We ran optB88-vdW//rev-vdW-DF2 on Al(CH3)3 adsorbed on the Pt(111) surface (remark: the same calculation in rev-vdW-DF2 missed its lab check; a bond is so stretched that an adsorbate may be little more than its pieces) and found that its ΔE_ads (negative for stable adsorption) is -2.68 eV and its formation energy relative to Al(s), CH4(g) and H2(g) is -0.86 eV.
We ran rev-vdW-DF2 on adsorbed AlHCl2 on Al-terminated NiAl(100) (remark: this method missed its lab check) and found that its ΔE_ads (negative for stable adsorption) is -2.59 eV and its formation energy relative to Al(s), HCl(g) and H2(g) is -4.25 eV.
When ClF3 on the bare (0001) facet of hexagonal La2O3 (adsorbed without dissociation, 0.83/nm²) is calculated with HSE06-D3//r2SCAN+rVV10 (remark: not checked against measurements; at best metastable, as a reacted form is lower in r2SCAN+rVV10), the binding energy to the surface (negative if bound) is -1.75 eV.
We ran RPBE//rev-vdW-DF2 on chd adsorbed on Ir(111) precovered with 5.8 CO per nm² (1.03 nm² cell, chd: 1,3-cyclohexadiene) (remark: the same calculation in rev-vdW-DF2 missed its lab check on clean surfaces; the layer rearranges into a higher form than its reference, and a lower one may exist) and found that its ΔE_ads (negative for stable adsorption) is 0.55 eV and its change in E_ads with respect to the pristine surface (positive = less strongly bound) is 1.36 eV.
When hexafluoroacetylacetone (enol) adsorbed on Si(100)-(2×1), with one F on each dimer atom (adsorbed without dissociation, 0.85/nm²) is calculated with HSE06-D3//r2SCAN+rVV10 (remark: not checked against measurements; at best metastable, as a reacted form is lower in r2SCAN+rVV10), the binding energy to the surface (negative if bound) is -0.39 eV.
When BCl3 adsorbed on the clean β-Si3N4(10-10) surface (adsorbed without dissociation, 0.76/nm²) is calculated with r2SCAN+rVV10 (remark: not checked against measurements; at best metastable, as a reacted form is lower in r2SCAN+rVV10; a bond of the surface opens), the binding energy to the surface (negative if bound) is -1.16 eV.
We ran HSE06-D3//r2SCAN+rVV10 on SiMe4 adsorbed on bare GaN(10-10) (coverage 1.01 per nm², intact) (remark: not checked against measurements) and found that its binding energy to the surface (negative if bound) is -0.92 eV.
We ran rev-vdW-DF2 on Ru(CO)5* on O-precovered Ru(0001), 5.0 O nm⁻² (1.59 nm² surface supercell) (remark: this method missed its lab check on clean surfaces; a ligand is bound by another atom than usual; an adsorbed state may be short-lived) and found that its ΔE_ads (negative for stable adsorption) is -3.67 eV.
When WF6(ads) on Si-terminated t-WSi2(112) (H precoverage = 7.2 nm⁻²) (1.24 nm² surface supercell) is calculated with optB88-vdW//rev-vdW-DF2 (remark: the same calculation in rev-vdW-DF2 missed its lab check on clean surfaces; the layer rearranges into a higher form than its reference, and a lower one may exist), the ΔE_ads (negative for stable adsorption) is -0.75 eV and the change in E_ads with respect to the pristine surface (positive = less strongly bound) is 0.38 eV.
When SiH3Cl adsorbed on the N(CH3)2-precovered Si-terminated Mo3Si(110) surface (3.7 N(CH3)2/nm²) (1.35 nm² surface supercell) is calculated with RPBE//rev-vdW-DF2 (remark: the same calculation in rev-vdW-DF2 missed its lab check on clean surfaces; an adsorbed state may be short-lived; the search may have missed a lower arrangement of the layer), the ΔE_ads (negative for stable adsorption) is -0.30 eV and the change in E_ads with respect to the pristine surface (positive = less strongly bound) is 0.59 eV.
When trisilylamine adsorbed on fluorinated rutile TiO2(110), with 5.2 terminal F and 5.2 bridging F per nm² (coverage 0.87 per nm², intact) is calculated with RPBE-D3//r2SCAN+rVV10 (remark: not checked against measurements; the gap nearly closes, so it's sensitive to the cell and method; depends on the slab's thickness; the surface is metastable, as it has a lower form; at best metastable, as a reacted form is lower in r2SCAN+rVV10), the binding energy to the surface (negative if bound) is -0.43 eV.
When SiMe3(NHSiMe3) adsorbed on bare bixbyite In2O3(111) (adsorbed without dissociation, 0.56/nm²) is calculated with ωB97M-V//r2SCAN+rVV10 (remark: not checked against measurements; at best metastable, as a reacted form is lower in r2SCAN+rVV10), the binding energy to the surface (negative if bound) is -1.44 eV.
When CF4 adsorbed on bare bixbyite Y2O3(111) (coverage 0.52 per nm², intact) is calculated with HSE06-D3//r2SCAN+rVV10 (remark: not checked against measurements), the binding energy to the surface (negative if bound) is -0.32 eV.
When Ni(CO)4 adsorbed on Si-terminated NiSi2(111) precovered with 7.8 Cl per nm² (1.15 nm² surface supercell) is calculated with optB88-vdW//rev-vdW-DF2 (remark: the same calculation in rev-vdW-DF2 missed its lab check on clean surfaces), the ΔE_ads (negative for stable adsorption) is -0.42 eV and the change in E_ads with respect to the pristine surface (positive = less strongly bound) is 0.07 eV.
We ran optB88-vdW//rev-vdW-DF2 on RhH(CO)4 adsorbed on CO-precovered Rh(111) with 6.0 CO per nm² (1.01 nm² surface supercell) (remark: the same calculation in rev-vdW-DF2 missed its lab check on clean surfaces; a ligand is bound by another atom than usual; an adsorbed state may be short-lived; it may split as it lands) and found that its ΔE_ads (negative for stable adsorption) is -3.26 eV.
We ran r2SCAN+rVV10//rev-vdW-DF2 on Al(N(CH3)2)2Cl adsorbed on Al/Cu-terminated θ-CuAl2(101) (remark: the same calculation in rev-vdW-DF2 missed its lab check) and found that its ΔE_ads (negative for stable adsorption) is -2.80 eV and its formation energy (reference states: Al(s), CH4(g), NH3(g), HCl(g), H2(g)) is -0.16 eV.